{"formula": "SiO₂ film on (112̄0)-oriented 4H-SiC", "case": "Si atom (bonded to 3 O at 1.66 to 1.70 Å and 1 Si at 2.39 Å; 1.5 Å from the defect's centre; 1.9 Å into the amorphous SiO2 from the interface) at an O vacancy (charge 0; 3.1 Å into the amorphous SiO2 from the interface) in a stack", "xc": "r2SCAN ΔSCF on HSE06 geometries", "remark": "atoms' shifts narrowly missed their lab check; one small model of the interface; the frozen core made Si's shifts 12% too large in test molecules; includes this model's interface dipole", "E_B(Si 2p) − ⟨E_B⟩(Si 2p inside defect-free 4H-SiC) [eV]": 1.40}
{"formula": "Si pseudomorphically strained on Si₀.₇₅Ge₀.₂₅(001)", "case": "Si atom (bonded to 4 Si at 2.36 to 2.37 Å; 2.5 Å from the defect's centre; 0.7 Å into the Si from the interface) at interstitial H (charge -1; 1.9 Å into the Si from the interface) in a stack", "xc": "r2SCAN ΔSCF on HSE06 geometries", "remark": "atoms' shifts narrowly missed their lab check; one small model of the interface; the frozen core made Si's shifts 12% too large in test molecules", "Si 2p CLS vs. the same atom with the defect absent [eV]": -0.35}
{"formula": "m-HfO₂(001) on a-SiO₂", "case": "Si atom (bonded to 4 O at 1.61 to 1.65 Å; 2.6 Å from the defect's centre; 1.2 Å into the amorphous SiO2 from the interface) at an O vacancy (charge +2; 0.6 Å into the amorphous SiO2 from the interface) in a stack", "xc": "PBEsol ΔSCF on HSE06 geometries", "remark": "atoms' shifts narrowly missed their lab check; one small model of the interface; the frozen core made Si's shifts 12% too large in test molecules", "Si 2p CLS vs. the same atom with the defect absent [eV]": 1.34, "initial-state Si 2p binding energy shift relative to the same atom in the defect-free structure [eV]": 1.27, "final-state relaxation contribution to the Si 2p BE shift vs. the same atom with no defect [eV]": 0.07}
{"formula": "Si4O5N2 on Si(001)", "case": "Si atom (bonded to 2 O at 1.60 to 1.75 Å and 2 N at 1.67 Å; 1.6 Å from the defect's centre; 1.0 Å into the amorphous Si4O5N2 from the interface) at an N vacancy (charge +1; 0.4 Å into the amorphous Si4O5N2 from the interface) in a stack", "xc": "HSE06 ΔSCF", "remark": "atoms' shifts narrowly missed their lab check; one small model of the interface; atoms move off their sites; the frozen core made Si's shifts 12% too large in test molecules", "Si 2p CLS vs. the same atom with the defect absent [eV]": 1.46}
{"formula": "SiO₂/Si(111)", "case": "Si atom (bonded to 3 O at 1.62 to 1.65 Å and 1 Si at 2.33 Å; 1.5 Å from the defect's centre; 1.7 Å into the amorphous SiO2 from the interface) at an O vacancy (charge 0; 2.5 Å into the amorphous SiO2 from the interface) in a stack", "xc": "PBEsol ΔSCF on HSE06 geometries", "remark": "atoms' shifts narrowly missed their lab check; one small model of the interface; the frozen core made Si's shifts 12% too large in test molecules; includes this model's interface dipole", "BE(Si 2p) − mean BE(Si 2p inside defect-free Si) [eV]": 2.47, "Si 2p ΔBE (initial-state part, ref. mean BE inside the Si without the defect) [eV]": 0.96, "total minus initial-state Si 2p binding energy shift, both relative to the interior average of the defect-free Si [eV]": 1.51}
{"formula": "baddeleyite-type HfO₂", "case": "copper–silicon complex (Cuᵢ–Si_Hf), charge -1, atom: Si with 3 O at 1.68 to 1.73 Å and 1 Cu at 2.16 Å, part of the defect", "xc": "HSE06 ΔSCF on r2SCAN geometries", "remark": "such values missed their lab check; the frozen core may make Si's shifts 10 to 20% too large", "ΔE_B(Si 2p) relative to Si_Hf (q = 0) [eV]": -2.93}
{"formula": "a-SiO₂ between two TiN(001) contacts (1.7 extra O/nm²)", "case": "Si atom (bonded to 2 O at 1.66 to 1.76 Å, 1 N at 1.93 Å and 1 Ti at 2.56 Å; 2.9 Å from the defect's centre; 2.0 Å into the amorphous SiO2 from the electrode's outer plane) at H on O's site (2.0 Å into the amorphous SiO2 from the electrode's outer plane) in a stack", "xc": "r2SCAN ΔSCF", "remark": "atoms' shifts narrowly missed their lab check; one small model of the interface; the shift's zero is unsure by a few tenths of an eV; the frozen core made Si's shifts 12% too large in test molecules", "Si 2p XPS peak shift toward higher binding energy relative to the mean line of defect-free a-SiO₂ at 3–5.5 Å from the metal [eV]": -2.15}
{"formula": "HfO₂/SiO₂ on (001) Si₀.₇₅Ge₀.₂₅ coherently strained to silicon", "case": "Si atom (bonded to 1 H at 1.48 Å, 2 Si at 2.35 Å and 1 Ge at 2.39 Å; bonded to the added H; 1.6 Å into the Si0.75Ge0.25 from the Si0.75Ge0.25/SiO2 interface at the channel's upper face) at a Si vacancy with added 2 H (charge -1; spin moment 1 μB; 2.5 Å into the Si0.75Ge0.25 from the Si0.75Ge0.25/SiO2 interface at the channel's upper face) in a stack", "xc": "PBEsol ΔSCF on HSE06 geometries", "remark": "atoms' shifts narrowly missed their lab check; one small model of the interface; the alloy is an ordered stand-in; the mean of any spin-split line; the frozen core made Si's shifts 12% too large in test molecules", "Si 2p CLS vs. the mean BE in the defect-free Si₀.₇₅Ge₀.₂₅ interior [eV]": -0.41}
{"formula": "Si3N4 on Si(001)", "case": "Si atom (bonded to 4 N at 1.68 to 1.79 Å; 2.3 Å from the defect's centre; 1.0 Å into the amorphous Si3N4 from the interface) at interstitial H (charge +1; 0.4 Å into the Si from the interface) in a stack", "xc": "PBEsol ΔSCF on HSE06 geometries", "remark": "atoms' shifts narrowly missed their lab check; one small model of the interface; the frozen core made Si's shifts 12% too large in test molecules", "Si 2p CLS vs. the same atom with the defect absent [eV]": 0.72, "initial-state Si 2p binding energy shift relative to the same atom in the defect-free structure [eV]": 0.71, "final-state relaxation contribution to the Si 2p BE shift vs. the same atom with no defect [eV]": 0.01}
{"formula": "amorphous SiO2 on monolayer MoS2", "case": "Si atom (bonded to 3 O at 1.61 to 1.65 Å and 1 Si at 2.43 Å; 1.4 Å from the defect's centre; 7.1 Å into the amorphous SiO2 from the other interface) at an O vacancy (charge 0; 7.6 Å into the amorphous SiO2 from the interface) in a stack", "xc": "r2SCAN ΔSCF on HSE06+D3(BJ) geometries", "remark": "atoms' shifts narrowly missed their lab check; one small model of the interface; the frozen core made Si's shifts 12% too large in test molecules", "ΔBE(Si 2p) vs. the interior mean of defect-free amorphous SiO₂ [eV]": -0.75}
{"formula": "Si3N4 on the polar faces of GaN", "case": "Si atom (bonded to 3 N at 1.73 to 1.77 Å and 1 Si at 2.63 Å; 1.3 Å from the defect's centre; 3.3 Å into the amorphous Si3N4 from the interface at the N face (000-1) of GaN) at an N vacancy (charge -1; 4.0 Å into the amorphous Si3N4 from the interface at the N face (000-1) of GaN) in a stack", "xc": "PBEsol ΔSCF on HSE06 geometries", "remark": "atoms' shifts narrowly missed their lab check; one small model of the interface; a bond of the stack has broken; the frozen core made Si's shifts 12% too large in test molecules", "ΔBE(Si 2p) vs. the interior mean of defect-free amorphous Si₃N₄ [eV]": -1.48, "initial-state (IS) core-level shift ΔE_IS of Si 2p, with the mean binding energy inside the defect-free amorphous Si₃N₄ taken as zero [eV]": -1.03, "final-state contribution to the Si 2p core-level shift relative to the mean line inside defect-free amorphous Si₃N₄ [eV]": -0.45}
{"formula": "AlN", "case": "silicon–boron complex (SiAl–BAl), charge -1, atom: Si with 4 N at 1.68 to 1.80 Å, part of the defect", "xc": "r2SCAN ΔSCF", "remark": "such values missed their lab check; the frozen core may make Si's shifts 10 to 20% too large", "ΔE_B(Si 2p) relative to Si_Al (q = +1) [eV]": -1.43, "Si 2p initial-state CLS vs. Si_Al (q = +1) [eV]": -1.44, "core-hole screening contribution to the Si 2p binding-energy shift with respect to substitutional Si_Al with charge +1 [eV]": 0.01}
{"formula": "a-ZrO₂/a-SiO₂ stack", "case": "Si atom (bonded to 1 H at 1.44 Å and 3 O at 1.60 to 1.64 Å; bonded to the added H; 3.0 Å into the amorphous SiO2 from the interface) at interstitial H (charge -1; 2.5 Å into the amorphous SiO2 from the interface) in a stack", "xc": "r2SCAN ΔSCF on HSE06 geometries", "remark": "atoms' shifts narrowly missed their lab check; one small model of the interface; the frozen core made Si's shifts 12% too large in test molecules; not converged with the cell's size", "ΔBE(Si 2p) vs. the interior mean of defect-free amorphous SiO₂ [eV]": -1.06}
{"formula": "HfO₂/SiO₂/(110) Si heterostructure", "case": "Si atom (bonded to 3 O at 1.63 to 1.71 Å; 1.5 Å from the defect's centre; 1.1 Å into the amorphous SiO2 from the SiO2/HfO2 interface nearest the channel's upper face) at an O vacancy (charge 0; 0.6 Å into the amorphous SiO2 from the SiO2/HfO2 interface nearest the channel's upper face) in a stack", "xc": "PBEsol ΔSCF on HSE06 geometries", "remark": "atoms' shifts narrowly missed their lab check; one small model of the interface; the frozen core made Si's shifts 12% too large in test molecules", "Si 2p CLS vs. the same atom with the defect absent [eV]": -1.35, "initial-state Si 2p binding energy shift relative to the same atom in the defect-free structure [eV]": -0.76, "final-state relaxation contribution to the Si 2p BE shift vs. the same atom with no defect [eV]": -0.59}
{"formula": "Si", "case": "tellurium–platinum complex (TeSi–PtSi), charge +2, atom: Si with 3 Si at 2.33 to 2.35 Å and 1 Te at 2.59 Å, 2.6 Å from the defect", "xc": "r2SCAN ΔSCF", "remark": "such values missed their lab check; one k-point can split like atoms by about 0.3 eV; the frozen core may make Si's shifts 10 to 20% too large", "ΔE_B(Si 2p) relative to the perfect crystal [eV]": 1.09, "Si 2p initial-state CLS vs. defect-free bulk [eV]": 1.16, "screening contribution to the Si 2p binding-energy shift with respect to the pristine crystal [eV]": -0.07}
{"formula": "β-Si₃N₄", "case": "iridium at an interstitial site (Irᵢ), charge +3, atom: Si with 4 N at 1.69 to 1.80 Å, 2.8 Å from the defect", "xc": "PBEsol ΔSCF on r2SCAN geometries", "remark": "such values missed their lab check; the frozen core may make Si's shifts 10 to 20% too large", "ΔE_B(Si 2p) relative to the perfect crystal [eV]": 1.75}
{"formula": "Al2O3 on Si(001)", "case": "Si atom (bonded to 1 H at 1.67 Å and 4 Si at 2.35 to 2.53 Å; bonded to the added H; 8.4 Å into the Si from the interface) at interstitial H (charge -1; 7.4 Å into the Si from the interface) in a stack", "xc": "PBEsol ΔSCF on HSE06 geometries", "remark": "atoms' shifts narrowly missed their lab check; one small model of the interface; the frozen core made Si's shifts 12% too large in test molecules", "Si 2p CLS vs. the same atom with the defect absent [eV]": -0.43, "initial-state Si 2p binding energy shift relative to the same atom in the defect-free structure [eV]": -0.44, "final-state relaxation contribution to the Si 2p BE shift vs. the same atom with no defect [eV]": 0.01}
{"formula": "SiO2 on Si3N4", "case": "Si atom (bonded to 1 O at 1.61 Å, 2 N at 1.67 to 1.81 Å and 1 Br at 2.19 Å; bonded to the added Br; 0.7 Å into the amorphous Si3N4 from the interface) at a Si dangling bond (backed by two N and one O) with added Br (charge 0; 0.2 Å into the amorphous SiO2 from the interface) in a stack", "xc": "PBEsol ΔSCF on HSE06 geometries", "remark": "atoms' shifts narrowly missed their lab check; one small model of the interface; the frozen core made Si's shifts 12% too large in test molecules", "ΔBE(Si 2p) vs. the interior mean of defect-free amorphous Si₃N₄ [eV]": 0.58, "initial-state (IS) core-level shift ΔE_IS of Si 2p, with the mean binding energy inside the defect-free amorphous Si₃N₄ taken as zero [eV]": 0.47, "final-state contribution to the Si 2p core-level shift relative to the mean line inside defect-free amorphous Si₃N₄ [eV]": 0.11}
{"formula": "coherently strained Si₀.₅Ge₀.₅ on (001) silicon", "case": "Si atom (bonded to 1 H at 1.65 Å, 3 Si at 2.32 to 2.34 Å and 1 Ge at 2.58 Å; bonded to the added H; 6.6 Å into the Si0.5Ge0.5 from the interface) at interstitial H (charge -1; 7.5 Å into the Si0.5Ge0.5 from the interface) in a stack", "xc": "HSE06 ΔSCF", "remark": "atoms' shifts narrowly missed their lab check; one small model of the interface; the frozen core made Si's shifts 12% too large in test molecules", "Si 2p CLS vs. the same atom with the defect absent [eV]": -0.44}